Crystal, Symmetry, System, Functional, Result
orthorhombic ZrVSiGe, "Pmm2, #25", -, GGA-PBE, D(E) averaged from about 0.2 eV below to about 0.2 eV above EF 0.542 states/eV per atom
tetragonal Mn3Co3GaGe (manganese cobalt gallium germanide), "P4mm, #99", uniaxial strain ε = +2% along [001], GGA-PBE, D(E) averaged from about 0.2 eV below to about 0.2 eV above EF 0.864 states/eV per atom; spin polarisation of the electronic states near the Fermi level 3.22 %; largest on-site spin moment 2.157 μ_B